| crystal | system | method | length of the new In-O bond in the product [Å] |
|---|---|---|---|
| α-cristobalite SiO2(101) with 4.9 single silanols per nm² | reaction O-H* + In(acac)3 → O-In(acac)2* + Hacac (first ligand exchange), 1.63 nm² cell | r²SCAN+rVV10 | 2.03 |